{"formula": "β-Si3N4(0001) with surface group densities of 6.0 nm⁻² for NH2 and 6.0 nm⁻² for NH", "case": "etch step (*N)2(*NH)Si(OCH3) + HF(g) → (*N)2(*NH)SiF + CH3OH(g) (HF replacing OCH3), 1.50 nm² supercell", "xc": "HSE06-D3(BJ)//r2SCAN+rVV10 with a CCSD(T) cluster correction", "remark": "r2SCAN+rVV10 missed its lab check on barriers", "activation energy from the adsorbed state [eV]": 2.26}
{"formula": "surface reaction Nb(CH3)3Cl2(a) → Nb(CH3)2Cl2(a) + CH3(a) on Si-terminated NbSi2(10-12) with Cl preadsorbed at 7.8 atoms nm⁻²", "case": "1.53 nm² surface supercell", "xc": "rev-vdW-DF2", "remark": "this method missed its lab check on clean surfaces' barriers; the layer has a lower arrangement that the search missed; the surface itself rearranges; DFT didn't follow the whole path; it binds differently on the clean surface", "transition-state destabilization relative to the clean surface, both energies referenced to the gas (positive = less stable) [eV]": 1.65}
{"formula": "oxygen vacancy with an added nitrogen atom near the interface of amorphous Al2O3 deposited on monolayer WSe2", "case": "1.7 Å from interface 1 on the amorphous Al2O3 side", "xc": "HSE06+D3(BJ)", "remark": "one site in one model; this method missed its lab check", "isotropic part of the 14N hyperfine tensor at the atom with the largest spin, charge state 0 [MHz]": 26.6}
{"formula": "zirconium(IV) carbide (ZrC)", "sg": "#225", "case": "Rh atom occupying a Zr lattice site", "xc": "r²SCAN", "remark": "not checked against measurements", "dissolution energy of Rh with elemental bulk Rh and Zr as reference states [eV]": 4.62}
{"formula": "clean (111) surface of rhodium", "case": "band of the umbrella of CH3 bonded to two Rh (mixed with the antisymmetric deformation of CH3 bonded to two Rh; one mode per cell) at the reacting site after the step AlMe3 → AlMe2* + Me*, 1.0 nm² supercell", "xc": "r2SCAN+rVV10", "remark": "not checked against measurements; the product may have lower forms", "infrared intensity I⊥ (per cell, field perpendicular to the surface plane) [km/mol]": 1.0}
{"formula": "a-InGaZnO4 terminated by OH at an areal density of 6.9 nm⁻²", "case": "band of the scissor of SiH2 bonded to two O (one mode per cell) at the reacting site after the step O-H* + O-SiH2(NHtBu)* → (O)2SiH2* + tBuNH2 (earlier: SiH2(NHtBu)2 binds at O-H and loses NHtBu as tBuNH2), 1.2 nm² supercell", "xc": "r2SCAN+rVV10", "remark": "not checked against measurements; one small patch, and a learned potential made the glass; the product may have lower forms", "infrared intensity I⊥ (per cell, field perpendicular to the surface plane) [km/mol]": 50}
{"formula": "adsorbate-free α-Al2O3(0001)", "case": "ordered monolayer of the phosphonic acid C6H2F5O3P (R-PO(OH)2 → RPO3H* + H*, R = pentafluorophenyl, H* on a surface anion), 2-molecule cell, 3.41 molecules/nm²", "xc": "BEEF-vdW on rev-vdW-DF2 geometries", "remark": "not checked against measurements; protons moved, so the layer isn't quite the equation's product; includes a rearrangement of the surface", "grafting energy per molecule from the vapour onto the ungrafted surface (favourable when negative) [eV]": -3.75}
{"formula": "amorphous InZnO_x (In/Zn = 1/3)", "case": "Zn atom (with a share of the trapped electrons; neighbours O at 1.92, 1.99 and 2.13 Å; nearest metal Zn at 2.39 Å; 1.83 Å from the defect) at an O vacancy with one H 3.9 Å away (charge -1; as H on metal; the missing O was bonded to 1 In and 3 Zn; the metals nearest to the vacant site are Zn at 1.5 Å, Zn at 1.7 Å, Zn at 1.8 Å, Zn at 2.6 Å and Zn at 2.9 Å)", "xc": "r²SCAN", "remark": "such values missed their lab check; a learned potential made the glass; metals trap two of the electrons, and in HSE06 such forms are almost never as stable as charge +1", "nuclear quadrupole coupling constant C_Q of ⁶⁷Zn [MHz]": 24.8, "EFG tensor asymmetry": 0.67}